Calculated properties

[r²SCAN] Sr3P4 (Fdd2), (101) surface: surface energy γ = 0.65 J/m2
[r²SCAN] Pt5Fe2(101) slab (C2/c, #15): surface energy γ = 1.82 J/m2
[rev-vdW-DF2] La4N3(0001) slab (R-3m, #166): surface energy γ = 0.65 J/m2
[r2SCAN+rVV10] GaZnAgS3 (I-42d, #122): modulus of elasticity in shear = 25 GPa, Young's modulus (Y) = 67 GPa
[r2SCAN+rVV10] Cu2AuInBi2 (Cmcm): D_calc = 10.98 g/cc, decomposition energy ΔE_d (compound minus competing phases) = 127 meV per atom, cohesive energy = 3.26 eV per atom, electronic density of states at the Fermi level N(E_F) = 0.27 per eV per atom
[r²SCAN] Cd2Sn2As3P (C2), (101) surface: surface energy γ = 0.61 J/m2
[r²SCAN] Nb12Al3C8 (P63/mcm), no spin: V/N = 13.4 A^3/atom
[r²SCAN] orthorhombic molybdenum hemicarbide: formation enthalpy = -0.13 eV per atom [observed: formation enthalpy -52.3 kJ/mol (orthorhombic, 298 K)]
[HSE06] Ga20LuLa11O48 (F222, #22): calculated E_gap = 4.82 eV
[HSE06] CdHg2Mg2Se5 (I-4m2, #119): calculated E_gap = 1.30 eV
[r²SCAN] CdPt2Gd2(110) slab (P4/mbm, #127): surface energy γ = 1.27 J/m2
[r²SCAN] CdTi2 (I4/mmm, #139): formation enthalpy = -0.09 eV per atom
[r²SCAN] MnNi7 (Fm-3m): V/N = 10.8 A^3/atom
[r²SCAN] Rh3Ca(20-1) slab (C2/m, #12): surface energy γ = 1.60 J/m2
[r²SCAN] InAu3Ca3(041) slab (Cmcm, #63): surface energy γ = 0.75 J/m2
[r²SCAN] Ni3Fe2 (P4/mmm, #123): D_calc = 8.67 g/cc, decomposition energy ΔE_d (compound minus competing phases) = 1 meV per atom, cohesive energy = 4.77 eV per atom, electronic density of states at the Fermi level N(E_F) = 0.55 per eV per atom
[r²SCAN] PbNi5Sc12 (Immm, #71) (remark: the magnetic order is undecided): magnetic moment per atom = 0.05 μB/atom
[r²SCAN] Pt3Y4Si (Pmm2, #25): D_calc = 9.02 g/cc, decomposition energy ΔE_d (compound minus competing phases) = 18 meV per atom, cohesive energy = 6.00 eV per atom, electronic density of states at the Fermi level N(E_F) = 0.62 per eV per atom
[r²SCAN] Bi3Sc4 (I-43d, #220): bulk modulus B_0 = 67 GPa
[the study of a defect (r2SCAN+rVV10, against HSE06's band edges)] Ba4In2Te2Se5 (P4/mbm), Ni on In's site: defect formation energy E_f (E_F at midgap, most favorable chemical potentials) = 0.65 eV
[r²SCAN] OsNb15N16 (Fmm2): V/N = 10.7 A^3/atom
[HSE06+D3] CuInGeS4 (I-4): V/N = 20.6 A^3/atom
[r²SCAN] K2MnAs2 (Ibam): calculated E_gap = 0.00 eV
[r2SCAN+rVV10] Pt2TiMg (P4/mmm, #123) (remark: the magnetic order is undecided): magnetic moment per atom = 0.00 μB/atom